Simulation summary

DFT (r2SCAN) predicts that La4PtN2 (Cmcm) has a formation energy of -1.19 eV/atom.
r2SCAN+rVV10 predicts that C16H7CuN9 (P-1) has a formation energy of 0.21 eV/atom.
DFT (r2SCAN) gives La6PdZn5 (Cmmm) a formation energy of -0.40 eV/atom.
DFT (r2SCAN) predicts that ordered Mg0.5Zn0.5S (R3m) has a formation energy of -1.29 eV/atom.
DFT (r2SCAN) predicts that Pd2AgGe4 (R-3m) has a formation energy of -0.06 eV/atom.
DFT (r2SCAN) predicts that Ba2AgSi3 (Fddd) has a formation energy of -0.52 eV/atom.
DFT (r2SCAN) predicts that Pd2ZrSn (P63/mmc) has a formation energy of -0.72 eV/atom.
r2SCAN+U gives LiZnFeF6 (P321) a formation energy of -2.76 eV/atom.
DFT (r2SCAN) gives Ca2Ag3Ga4Al (P-4m2) a formation energy of -0.33 eV/atom.
DFT (r2SCAN) predicts that Sc3AgGa2 (P4/mmm) has a formation energy of -0.52 eV/atom.
DFT (r2SCAN) gives Ir2CoGa (P4/mmm) a formation energy of -0.15 eV/atom.
DFT (r2SCAN) gives Ca2Ag7In12 (P-6) a formation energy of -0.17 eV/atom.
DFT (r2SCAN) gives TlCoNpS3 (Cmcm) a formation energy of -1.18 eV/atom.
DFT (r2SCAN) predicts that VCoNiGa (I-4m2) has a formation energy of -0.29 eV/atom.
DFT (r2SCAN) predicts that PtAu4Zn5 (P4/mmm) has a formation energy of -0.29 eV/atom.
DFT (r2SCAN) predicts that BaSc2O4 (Pnma) has a formation energy of -3.55 eV/atom.
DFT (r2SCAN) gives Pr2Al3Ge4 (Cmce) a formation energy of -0.49 eV/atom.
DFT (r2SCAN) predicts that ThCr2Ge2 (I4/mmm) has a formation energy of -0.52 eV/atom.
DFT (r2SCAN) gives Pd5Zn2Si (Pbam) a formation energy of -0.60 eV/atom.
r2SCAN+rVV10 gives Ba2CaAg3Bi4 (P-4m2) a formation energy of -0.65 eV/atom.
r2SCAN+U predicts that NaCuCrCl6 (C2) has a formation energy of -1.31 eV/atom.
DFT (r2SCAN) predicts that ZrRhGe (Pnma) has a formation energy of -1.00 eV/atom.
r2SCAN+rVV10 gives Na2SrCeBr8 (P2/m) a formation energy of -1.88 eV/atom.
DFT (r2SCAN) predicts that RbCuPdSe5 (P21/m) has a formation energy of -0.51 eV/atom.
DFT (r2SCAN) gives Mg12Pd5Ga2 (C2/m) a formation energy of -0.42 eV/atom.
DFT (r2SCAN) predicts that Sc2Ti2O5S2 (I4/mmm) has a formation energy of -3.02 eV/atom.
DFT (r2SCAN) gives CrRh5As (P4/mmm) a formation energy of -0.22 eV/atom.
r2SCAN+rVV10 predicts that C4H12Cu3N20 (P-1) has a formation energy of 0.22 eV/atom.
DFT (r2SCAN) predicts that ZnGa6Al (Amm2) has a formation energy of 0.08 eV/atom.
DFT (r2SCAN) gives Sr3Si5 (Fdd2) a formation energy of -0.43 eV/atom.
DFT (r2SCAN) predicts that ScCoSn2 (Cmcm) has a formation energy of -0.29 eV/atom.
DFT (r2SCAN) predicts that YMo2Ga4 (I4/mmm) has a formation energy of -0.41 eV/atom.